First-principles data

| compound | symmetry | case | functional | shortest Pb–O bond length, q = 0 [Å] | off-centre displacement of the Pb atom at charge 0 [Å] | shortest Pb–O bond length, q = -2 [Å] | off-centre displacement of the Pb atom at charge -2 [Å] |
|---|---|---|---|---|---|---|---|
| rhombohedral BaTiO3 | R3m | Pb on Ti's site | DFT (r2SCAN) | 2.11 | 0.11 | 2.29 | 0.07 |